Formula  Method  Remark  log10 of the high-pressure-limit rate constant in s⁻¹ at 200 °C  log10 of the high-pressure-limit rate constant in s⁻¹ at 300 °C  log10 of the high-pressure-limit rate constant in s⁻¹ at 400 °C
gas-phase reaction Mo(OEt)6 → MoH(OEt)5 + MeCHO  transition-state theory on PBE0-D3(BJ)  not checked against measurements  -7.2  -3.6  -1.0
gas-phase reaction Be(NEt2)2 → Be(NHEt)(NEt2) + C2H4  transition-state theory on r²SCAN-D4//PBE0-D3(BJ)  not checked against measurements  -17.5  -12.0  -8.2
gas-phase reaction Si(NEt2)(OMe)3 → Si(NHEt)(OMe)3 + C2H4  transition-state theory on ωB97M-V//PBE0-D3(BJ)  not checked against measurements  -18.8  -13.2  -9.2
gas-phase reaction InMe2(NEtMe) → InHMe2 + MeN=CHMe  transition-state theory on ωB97M-V//PBE0-D3(BJ)  not checked against measurements  -2.0  0.6  2.5
gas-phase reaction Mo(NtBu)2(StBu)2 → Mo(NtBu)2(SH)(StBu) + Me2C=CH2  transition-state theory on PBE0-D3(BJ)//ωB97M-V  not checked against measurements  -7.3  -3.5  -0.9
gas-phase reaction NbHF4 → NbF3 + HF  transition-state theory on CCSD(T)//PBE0-D3(BJ)  not checked against measurements; the products need a change of spin  -10.9  -6.5  -3.5
gas-phase reaction Nb(NtBu)(OtBu)3 → Nb(NtBu)(OH)(OtBu)2 + Me2C=CH2  transition-state theory on r²SCAN-D4//PBE0-D3(BJ)  not checked against measurements  -10.4  -6.1  -3.0
gas-phase reaction AsH2(OEt) → AsH3 + MeCHO  transition-state theory on r²SCAN-D4//PBE0-D3(BJ)  not checked against measurements  -16.6  -11.3  -7.6
gas-phase reaction Sn(vinyl)Cl3 → SnHCl3 + C2H2  transition-state theory on r²SCAN-D4//PBE0-D3(BJ)  not checked against measurements  -24.5  -17.8  -13.1
gas-phase reaction BCl2(OEt) → BHCl2 + MeCHO  transition-state theory on ωB97M(2)//PBE0-D3(BJ)  not checked against measurements  -13.5  -8.8  -5.5
gas-phase reaction InH2(NiPr2) → InH3 + iPrN=CMe2  transition-state theory on ωB97M-V//PBE0-D3(BJ)  not checked against measurements  -0.5  1.9  3.6
gas-phase reaction Al(iBu)Cl2 → AlHCl2 + Me2C=CH2  transition-state theory on ωB97M-V//PBE0-D3(BJ)  not checked against measurements  -1.3  1.2  2.9
gas-phase reaction Bi(NEtMe)3 → BiH(NEtMe)2 + MeN=CHMe  transition-state theory on PBE0-D3(BJ)  not checked against measurements  -6.8  -3.2  -0.7
the gas-phase reaction ZnEtCl → ZnHCl + C2H4  transition-state theory on PBE0-D3(BJ)  not checked against measurements  -11.2  -6.9  -3.9
the gas-phase reaction Hf(NHiPr)(NMe2)3 → Hf(NH2)(NMe2)3 + propene  transition-state theory on CCSD(T)//PBE0-D3(BJ)  not checked against measurements  -19.0  -13.4  -9.4
gas-phase reaction Zr(nPr)(NMe2)3 → ZrH(NMe2)3 + propene  transition-state theory on CCSD(T)//PBE0-D3(BJ)  not checked against measurements  -1.7  0.9  2.7